DFT results

Ir3Ga [Pm-3m] | r2SCAN | magnetization M: 0.00 μB per atom
filled skutterudite Fe4TbP12 | r2SCAN (remark: 4f moments left out) | magnetization M: 0.00 μB per atom
rhombohedral molybdenum disulphide | r2SCAN+rVV10 | magnetization M: 0.00 μB per atom
Lu5Si4 [Pnma, orthorhombic] | r2SCAN | magnetization M: 0.00 μB per atom
Ru4TiSr2Ba4CsO18 [P-3m1, trigonal] | r2SCAN+rVV10 (remark: the magnetic order is undecided) | magnetization M: 0.03 μB per atom
Ba4Cu3O9C [R3m, rhombohedral] | r2SCAN+U | magnetization M: 0.00 μB per atom
BeGeSi29N40 [Pm, monoclinic] | r2SCAN | magnetization M: 0.00 μB per atom
IrMgAc3 [Cmcm, orthorhombic] | r2SCAN+rVV10 | magnetization M: 0.00 μB per atom
Hf3Y2Ge4 [Pnma, orthorhombic] | r2SCAN | magnetization M: 0.11 μB per atom
Ta3Ir4HfSr8O24 [P-1, triclinic] | r2SCAN (remark: the magnetic order is undecided) | magnetization M: 0.03 μB per atom
ReAg3O4Te [P2_13, cubic] | r2SCAN | magnetization M: 0.00 μB per atom
LiNd3CuSnS4O28Te4 [P1, triclinic] | r2SCAN+U (remark: 4f moments left out; the magnetic order is undecided) | magnetization M: 0.02 μB per atom
BiSb4Te2 [R-3m] | vdW-DF-cx | magnetization M: 0.00 μB per atom
LiKF2 [Cmcm, orthorhombic] | r2SCAN | magnetization M: 0.00 μB per atom
Sr3Bi2Cu2O8 [Ccc2] | PBEsol | magnetization M: 0.00 μB per atom
Mo4K3O12 [C2/m, monoclinic] | r2SCAN+U | magnetization M: 0.00 μB per atom
Be3Se2S [Imm2, orthorhombic] | r2SCAN+rVV10 | magnetization M: 0.00 μB per atom
Y2Sc2O6H2Se [Cmmm, orthorhombic] | vdW-DF-cx | magnetization M: 0.00 μB per atom
ZrUC2 [R-3m, rhombohedral] | r2SCAN | magnetization M: 0.00 μB per atom
Co2MgGe2 [I4/mmm, tetragonal] | r2SCAN | magnetization M: 0.00 μB per atom
TaNiB2 [Pnma] | r2SCAN | magnetization M: 0.00 μB per atom
Li3Zr2Ir4Te12 [P-3m1] | r2SCAN+D4 | magnetization M: 0.00 μB per atom
MgLi6Te4 [P6_3mc, hexagonal] | r2SCAN | magnetization M: 0.00 μB per atom
NiMoP6 [C2/m, monoclinic] | r2SCAN (remark: the magnetic order is undecided) | magnetization M: 0.24 μB per atom